First-principles data

1. AuKNa₄Sb₂ [R3̄m, no. 166]: PBEsol+SOC calculated bandgap energy 0.16 eV
2. h-BN [P6₃/mmc, no. 194], at 2 GPa: GFN1-xTB (tight binding) calculated bandgap energy 2.87 eV; vs observed: BN (hexagonal, P63/mmc) at ambient pressure: band gap 6.5 eV (approximate value)
3. Co₂MoSi₂V [P4̄m2, no. 115], at 1.5 GPa: DFT (PBEsol) calculated bandgap energy 0.00 eV
4. hexagonal La₂O₃: HSE06@PBE calculated bandgap energy 5.72 eV; vs observed: band gap 5.7 eV